DFT results

migration of Cr atoms along the symmetric Σ7 [-111] tilt grain boundary on the (321) plane in fcc Au
functional: DFT-r2SCAN
remark: this method missed its lab check
excess energy of Cr on a substitutional site over the most favorable Cr configuration there: 0.00 eV
relative stability of the Cr_Au–V_Au pair (energy above the most stable Cr state there): 0.32 eV
energy difference between the Cr interstitial or interstitialcy and the most stable state of Cr there: 0.65 eV